ScNb3C4 [Cmmm]; r2SCAN, from the optical spectrum; intraband plasma frequency 5.16 eV
rhombohedral Ba<sub>8</sub>Pt<sub>3</sub>Ag [R-3m]; rev-vdW-DF2; E<sub>f</sub> -0.55 eV per atom
monoclinic double perovskite Lu<sub>2</sub>NiMnO<sub>6</sub>; r2SCAN+U; density 8.83 g/cm^3; signed distance to the hull of all other phases (positive above) -13 meV/atom
monoclinic Sr<sub>3</sub>MoN<sub>4</sub> [C2/c], gap: HSE06, wavelength: 193, period: 100, width: 30, height: 240; Meep, on r2SCAN with the gap of HSE06; polarization extinction ratio (PER) of the wire grid at 193 nm 59.2 dB; pass-axis transmittance of the wire grid at 193 nm 12 %
Ga5P3Se3 [Pmm2], (010) surface; r2SCAN+rVV10; E<sub>surf</sub> 0.79 J/m2
double perovskite Ca<sub>2</sub>MgIrO<sub>6</sub>; r²SCAN; Λ<sub>50</sub> at 300 K (phonon BTE, r2SCAN) 34.2 nm; 4-phonon to total scattering rate ratio for heat-carrying modes (phonon BTE, r2SCAN, 300 K) 6.3 %; proportion of κ<sub>lat</sub> remaining with grain-boundary scattering in 50 nm grains at 300 K (r²SCAN meta-GGA) 58.6 %
orthorhombic V<sub>4</sub>W<sub>3</sub>Al [Pmmm]; r²SCAN; E<sub>f</sub> -0.13 eV per atom
MgMnFeTaO6 [R3]; r2SCAN+U; E<sub>f</sub> -2.58 eV per atom
monoclinic CuHgInTe<sub>3</sub> [Cc]; r²SCAN; theoretical Kane energy E<sub>P</sub> of the lowest direct interband transition 2.89 eV
Na5VO5 [Pbcm]; r²SCAN; volume 13.7 A^3/atom
K2GeTe4 [P21/c]; an optimally tuned hybrid with spin-orbit coupling; theoretical band gap 2.27 eV
orthorhombic Mg<sub>2</sub>InSbN<sub>4</sub> [Pmn2<sub>1</sub>], temperature: 300, mass of: In, mass: 24.3; Boltzmann equation in r2SCAN, with In's mass set to 24.3; κ<sub>l</sub>,avg (300 K, BTE, r2SCAN, mass of one element modified) 52.70 W/m·K; largest eigenvalue of κ<sub>lat</sub> (r2SCAN, phonon BTE, T = 300 K, one element's mass altered) 57.52 W/m·K; lowest directional κ<sub>L</sub> at 300 K (r2SCAN, phonon BTE, mass of one element altered) 44.93 W/m·K; ratio of κ<sub>ph</sub> along the most conductive direction to that along the least conductive at 300 K with one element assigned a different mass (Boltzmann transport, r²SCAN meta-GGA) 1.28; direction-averaged κ<sub>L</sub> at 300 K without isotope scattering (r2SCAN phonon BTE, modified atomic mass for one element) 54.91 W/m·K; average phonon linewidth-to-frequency ratio at 300 K from the r2SCAN Boltzmann transport equation with the mass of one element modified 0.39 %
Cs2Pd3S4 [Fmmm]; r2SCAN+rVV10; E<sub>f</sub> -0.90 eV per atom
rhombohedral Zr<sub>2</sub>V<sub>3</sub>Fe [R-3m]; r²SCAN; density 6.71 g/cm^3; signed distance to the hull of all other phases (positive above) 3 meV/atom; cohesive energy (E<sub>coh</sub>) 5.06 eV per atom; density of states at the Fermi level 0.80 per eV per atom
hexagonal Ba<sub>5</sub>CdAl<sub>5</sub> [P-6m2]; r²SCAN; E<sub>f</sub> -0.30 eV per atom
Li2Nb4O11 [R-3c]; r2SCANh; theoretical smallest direct gap 4.21 eV; theoretical E<sub>g</sub>^SOC 3.92 eV; density 4.59 g/cm^3; signed distance to the hull of all other phases (positive above) 47 meV/atom
monoclinic Ga<sub>2</sub>Ge<sub>2</sub>O<sub>7</sub> [P2<sub>1</sub>/c]; HSE06 with spin-orbit coupling where it matters, over all directions; electron band mass 0.33 m_0
sulvanite-type Cu<sub>3</sub>NbTe<sub>4</sub>; DD-r2SCANH with spin-orbit coupling; difference between the lowest direct and fundamental band gaps (E<sub>dir</sub> − E<sub>g</sub>) in DD-r2SCANH 0.58 eV
Er5CuS4 [I4/m]; r2SCAN+rVV10 (remark: 4f moments left out); net magnetic moment μ 0.00 μ_B/atom
orthorhombic Mg<sub>2</sub>CdZnO<sub>4</sub> [Pmn2<sub>1</sub>]; r²SCAN; E<sub>f</sub> -2.13 eV per atom
Cd(C6H6PO2)Cl·H2O [C2/c]; r2SCAN+rVV10; modulus of rigidity (G) 10 GPa; Young modulus 25 GPa
hexagonal LuPtSn [P-62m]; r²SCAN; intraband plasma energy at the r2SCAN level 3.25 eV; r2SCAN resistivity of a square wire of width 8 nm at 300 K 28.4 micro-ohm cm; phonon-limited resistivity at 77 K from the Ziman formula (r2SCAN) 6.38 micro-ohm cm; Drude relaxation time at 300 K (r2SCAN) 15.4 fs; phonon-limited temperature coefficient of resistivity α (300 K) 0.343 % per K; maximum-to-minimum directional resistivity ratio from the r²SCAN functional 2.32
ZrTa2N [P4/nmm]; the Boltzmann equation for a metal (r2SCAN, scaled by Ziman's formula, with PBEsol's spin-orbit correction); phonon-limited electrical resistivity at 77 K from the Ziman formula 6.14 micro-ohm cm
tetragonal CuAlTe<sub>2</sub> [I-42d]; r2SCAN+rVV10 with independent particles and HSE06's gap, at 589 nm; birefringence Δn at 589 nm for a photon energy below the direct gap 0.002; n at 589 nm (for ħω < direct E<sub>g</sub>) 3.18